Calculated properties

amorphous In-Zn oxide (In:Zn = 1:3), O atom (of those within 4 Å) whose 1s level changes most at an O vacancy holding one H (charge -1; with two electrons trapped on metals) by r²SCAN (remark: such values missed their lab check; a learned potential made the glass; most sites may ionize in a larger cell; some sites include a lasting rearrangement of the glass; most sites are probably less stable than at charge +1) -> 9-site mean of the magnitude of C_Q = eQV_zz/h for O-17 3.25 MHz, 9-site minimum of the magnitude of C_Q = eQV_zz/h for O-17 1.77 MHz, unsigned ¹⁷O QCC (C_Q), max. over 9 sites 5.91 MHz, 1σ dispersion in the magnitude of C_Q (e²qQ/h) for ¹⁷O over 9 sites 1.55 MHz